| compound | symmetry | system | method | remark | result |
|---|---|---|---|---|---|
| atomic bromine (one atom) on free-standing pristine ML 1H-MoS₂ | - | at the saddle point for passage through the sheet | HSE06-D3(BJ) on r2SCAN+rVV10 geometries | bonds of the sheet break open; new bonds form within the sheet; the top may be in a higher spin state | total magnetic moment 1 μB; size of the largest atomic magnetic moment antiparallel to the main moment, integrated over its PAW sphere 0.61 μB; m_max in the PAW sphere 0.62 μB; calculated Eg at Γ (81-atom periodic sheet) 0.80 eV |
| ZrSi2 | Cmcm | Mo migration by the vacancy mechanism, on Zr's site, paired with a vacancy of Zr, axes c < a < b, rich limits set by the pure elements or spontaneous vacancies, ignoring other compounds | PBEsol on r2SCAN geometries | the same calculation in r2SCAN missed its lab check; an upper bound; diffusion in real samples may be far faster | activation energy for diffusion including vacancy formation in the zirconium-rich limit 8.13 eV; activation energy for diffusion including vacancy formation in the silicon-rich limit 5.85 eV |
| quartz (silica) | P3₂21 | B-on-Si substitution adjacent to a Hf-on-Si substitution, charge 0, spin 1/2, about C1 symmetry, nucleus: Hf with 4 O at 1.90 to 2.03 Å, part of the defect, 2.03 Å from the atom with the most spin | HSE | the isotropic part lacks core polarization | ¹⁷⁷Hf principal hyperfine coupling constant (smallest in magnitude) -6.65 MHz; ¹⁷⁷Hf principal hyperfine coupling constant (middle by magnitude) 7.43 MHz; ¹⁷⁷Hf A-tensor eigenvalue of largest magnitude -7.80 MHz |
| hydroxylated monoclinic ZrO₂(1̄11) slab carrying 2.3 terminal OH groups, 2.3 bridging OH groups and 2.3 H₂O molecules per square nanometer of surface | - | In atom (in C2H6In; bonded to 2 C, and to 2 O of the surface) of the adsorbed product of the step O-H* + InMe3 → O-InMe2* + CH4, θ = 0.75 nm⁻² | r2SCAN ΔSCF on r2SCAN+rVV10 geometries | its lab check passed, but had no case like this; its calibration, in a metal, may not carry over; the product may have lower forms | In 3d5/2 core-level binding energy (CLBE, from the surface's pre-adsorption vacuum level, aligned to one measured peak) 449.43 eV |
| non-crystalline Ga₂O₃ | - | Ga atom (with a share of the trapped electrons; neighbours O at 1.95, 1.97 and 2.05 Å; nearest metal Ga at 2.46 Å; 1.43 Å from the defect) at an O vacancy (charge 0; the missing O was bonded to 3 Ga; nearest metals Ga at 1.4 Å, Ga at 1.5 Å, Ga at 2.8 Å, Ga at 3.2 Å and Ga at 3.3 Å) | HSE06 on r2SCAN geometries | such values missed their lab check; a learned potential made the glass | ⁷¹Ga C_Q 34.1 MHz; quadrupolar asymmetry 0.75 |
| hexagonal gallium nitride | - | Ca-on-Ga substitution adjacent to a S-on-N substitution, charge +1, spin 1/2, about Cs symmetry, nucleus: Ga with 4 N at 1.93 to 1.95 Å, 3.34 Å from the atom with the most spin | DD-PBE0 on HSE06 geometries | - | ⁶⁹Ga quadrupolar coupling constant CQ -4.00 MHz; integrated spin magnetization in the atom's Voronoi volume -0.002 electrons |
| gaseous HfBr3 | - | name: hafnium tribromide | binary-encounter-Bethe (BEB) theory on G0W0 levels//ωB97X-D3(BJ) | not checked against measurements | total electron-impact ionization cross section at 8 eV 0.0169 Å²; total electron-impact ionization cross section at 10 eV 0.282 Å²; total electron-impact ionization cross section at 12 eV 0.931 Å²; total electron-impact ionization cross section at 15 eV 4.19 Å²; total electron-impact ionization cross section at 20 eV 8.72 Å²; total electron-impact ionization cross section at 30 eV 13.8 Å² |
| clean germanium (001) surface with a 2×1 reconstruction | - | reaction SnH4(g) → SnH3* + H* (dissociative adsorption; SnH3 goes to the Ge atom and H to the Sn atom) at neighbouring atoms of two dimers in one row (bare Ge and bare Sn), lateral cell area of 2.56 nm² | HSE06-D3(BJ)//r2SCAN+rVV10 | not checked against measurements | adsorption energy before reaction, E(adsorbed) − E(separated) -0.61 eV; ΔE_rxn from the separated reactants to the product -0.10 eV; reaction energy at the most stable site found, from separated reactants to product -1.46 eV |